DFT results

Formula; Space group; Case; Functional; Remark; Result
NiB; I41/amd; (110) surface, 5.2 Å film; LDA; doubtful: it includes the strain energy of another functional's geometry; surface energy 2.2 J/m2
PtCu2; P-3m1; (11-20) surface, t_film = 6.7 Å; EV93; -; calculated band gap 0.0 eV
Pt2NiGe4; R-3m; neutral Pt vacancy defect, 28-site supercell, all Δμ = 0 relative to the elemental phases; r2SCAN+rVV10; -; formation energy 1.8 eV
Cs2LiFeCl6; Fm-3m; (110) surface, 7.1 Å film; r²SCAN; not the ground state; electron affinity 5.2 eV
BaMn2Bi2; P21/m; -; PBEsol+DMFT; not the ground state; "largest lasting moment of a d shell in the paramagnet 3.940 μB; largest instantaneous moment of a d shell 4.016 μB"
TiAu4Zn3; Cmmm; -; BEEF-vdW; -; "reflectance at 589 nm 65.08 %; refractive index at 589 nm 2.696; extinction coefficient at 589 nm 4.149; refractive index at 193 nm 1.153; extinction coefficient at 193 nm 1.737"
MnZrS3; P21/m; -; LDA; doubtful: it includes the strain energy of another functional's geometry; formation energy -1.3 eV/atom
Fe4CoNi7; P-1; neutral Ni vacancy defect (site 3 of 4), 24-site supercell, all Δμ = 0 relative to the elemental phases; r²SCAN; -; formation energy 1.9 eV
Zr2AlSi2; -; (100) film, about 8 Å thick (on the ordered crystal's own axes); PBEsol+D3(BJ)-ATM; -; work function 4.3 eV
LaCu2Al3; P6/mmm; -; r²SCAN; -; density of states within about 0.4 eV of the Fermi level 0.287 states/eV per atom
MgCu2SiS4; Pmn21; substitutional Ni impurity at the Si site, 1-in-4 replacement; HLE16; doubtful: the moment doesn't fit the electron count, so bands are partly filled on this k-mesh; "net spin moment of the cell 2.378 μB; largest spin moment on one atom 1.133 μB"
AgAuPdSn; F-43m; (110) surface, t_film = 4.6 Å; HISS; doubtful: it includes the strain energy of another functional's geometry; surface energy 0.8 J/m2
MgFe6Ge4; -; (0001) film, ca. 13 Å thick, in the ordered crystal's own setting, outermost Ge sites occupied by Si; HSE06; -; calculated band gap 0.0 eV
sodium hexachlorozirconate(IV); R-3; sheet, 3L; HSEsol; -; ionization energy 9.0 eV
Cu3NiTe2Se2; Cmm2; -; PBEsol+DMFT; -; "largest lasting moment of a d shell in the paramagnet 0.174 μB; largest instantaneous moment of a d shell 1.082 μB; mass enhancement of the quasiparticles 1.209"
RuCu2Al6; P-3m1; -; GGA-PBEsol; -; calculated band gap 0.0 eV